First-principles data

According to SevenNet-l3i5 (machine-learned potential), Zr4Ti4Ag3Au in I4mm has a second-order elastic constant C44 of 38.49 GPa, a νH of 0.373, a longitudinal acoustic velocity (polycrystalline average) of 4.502 km s⁻¹, a transverse sound velocity vt of the polycrystalline aggregate of 2.026 km s⁻¹ and a θD from the mean sound velocity of 253.2 K. According to PBEsol+DMFT, the calcium ruthenium oxide Ca4RuO6 in No. 167 (-1.6% uniaxial strain along [0001]) has a largest long-lived d-shell local moment in the paramagnetic state of 1.676 μ_B and a maximum instantaneous local moment of a d shell of 2.042 μ_B. At the M06 level, K2LiScBr6 in I4/m shows a theoretical band gap of 5.09 eV. At the optPBE-vdW level, the Zr-Ta-Mn compound Zr2TaMn3 in No. 123 (+1.6% uniaxial strain along [001]) shows a DOS within ~0.2 eV of EF of 0.976 states/eV per atom, a maximum local spin moment of 0.697 μ_B, a strain energy per atom of 0.249 meV per atom and a uniaxial stress (+ tensile, − compressive) of 3.988 GPa. At the TPSS level, the yttrium oxide YO2 in No. 225 shows a DOS within ~0.2 eV of EF of 1.499 states/eV per atom and an average vF of 2.150 10⁵ m/s. At the HSE06 level, the Au-Ag-In compound AuAg4In in No. 65 shows a K0 of 93 GPa. According to vdW-DF-cx, the barium tungsten arsenide BaWAs3 in No. 12 has a DOS within ~0.2 eV of EF of 0.411 states/eV per atom. At the optPBE-vdW level, Hg3Zn5S6Se2 in P3m1 (-1.6% biaxial strain in the (0001) plane) shows a strain energy per atom of 3.932 meV per atom and a half-trace of the in-plane stress tensor (compression negative) of -1.563 GPa.